When cubic strontium selenide (100) deposited on tetragonal Cu2ZnSiTe4(001) is calculated with r2SCAN+rVV10, the work of separation is 0.637 J m-2, the minimum distance across the interface d_min is 2.41 Å and the interface dipole is -0.996 eV.
When Fm-3m Al(111) on P6/mmm SrAg5(0001) is calculated with r2SCAN+rVV10, the work of separation is 2.15 J m-2, the minimum distance across the interface d_min is 2.71 Å and the CPD is -0.00434 eV.
We ran r2SCAN+rVV10 on cubic carbon(100) deposited on orthorhombic Ag3PSe4(110) and found that its work of separation is 0.850 J m-2, its minimum distance across the interface d_min is 1.94 Å and its interface dipole is -0.303 eV.
We ran r2SCAN+rVV10 on cation-ordered rock-salt lithium orthoniobate (100) deposited on cubic germanium(100), coincidence cell 2 and found that its work of separation is 0.501 J m-2, its minimum distance across the interface d_min is 1.95 Å and its interface dipole is -1.50 eV.
When cubic boron phosphide (110) deposited on cubic ruthenium monosilicide (110) is calculated with r2SCAN+rVV10, the work of separation is 2.76 J m-2, the minimum distance across the interface d_min is 2.02 Å and the interface dipole is -0.0821 eV.
When hexagonal hafnium(10-10) deposited on trigonal dititanium oxide (0001), coincidence cell 4 is calculated with r2SCAN+rVV10, the work of separation is 3.82 J m-2, the minimum distance across the interface d_min is 2.64 Å and the CPD is -0.915 eV.
When Ir(001) on SnO2(110) (rutile structure) is calculated with r2SCAN+rVV10 (remark: this method failed a lab check: a work of adhesion's change between two substrates), the work of separation is 2.03 J m-2, the W_ad (capped at 2γ_metal) is 2.03 J m-2 and the wetting angle is 115 degrees.
When the antimony(0001)–strontium oxide (110) interface is calculated with r2SCAN+rVV10 (remark: this method failed a lab check: a work of adhesion's change between two substrates), the work of separation is 0.760 J m-2, the W_ad (capped at 2γ_metal) is 0.601 J m-2 and the wetting angle is 0 degrees.
We ran r2SCAN+rVV10 on Im-3m Na(110) on Cmc21 MoP2(111), fit 4 and found that its work of separation is 1.35 J m-2, its minimum distance across the interface d_min is 2.78 Å and its CPD is -1.90 eV.
When hexagonal lanthanum(0001) deposited on hexagonal Zr5Al3C(10-11), coincidence cell 2 is calculated with r2SCAN+rVV10, the work of separation is 2.48 J m-2, the minimum distance across the interface d_min is 2.55 Å and the CPD is -0.444 eV.
When tetragonal copper gallium sulfide (110) deposited on orthorhombic barium metaniobate (010) is calculated with r2SCAN+rVV10, the work of separation is 0.795 J m-2, the minimum distance across the interface d_min is 1.90 Å and the interface dipole is 1.53 eV.
We ran r2SCAN+rVV10 on tetragonal potassium tetrachloropalladate(II) (201) deposited on cubic rubidium hydride (110), coincidence cell 2 and found that its work of separation is 0.307 J m-2, its minimum distance across the interface d_min is 2.61 Å and its interface dipole is 0.553 eV.
When face-centered cubic lead(111) deposited on orthorhombic strontium hydride (001), coincidence cell 4 is calculated with r2SCAN+rVV10 (remark: this method failed a lab check: work of separation), the work of separation is 0.514 J m-2.
We ran r2SCAN+rVV10 on cubic zirconia(111) deposited on rhombohedral bismuth selenide (0001) and found that its work of separation is 0.290 J m-2, its minimum distance across the interface d_min is 3.10 Å and its interface dipole is 0.0722 eV.
When orthorhombic LaAsTe(101) deposited on cubic potassium chloride (100) is calculated with r2SCAN+rVV10, the work of separation is 0.358 J m-2, the minimum distance across the interface d_min is 3.00 Å and the interface dipole is 0.881 eV.
When monoclinic Mg3P2O8(011) deposited on orthorhombic strontium zinc oxide (100) is calculated with r2SCAN+rVV10, the work of separation is 1.24 J m-2, the minimum distance across the interface d_min is 1.95 Å and the interface dipole is 2.05 eV.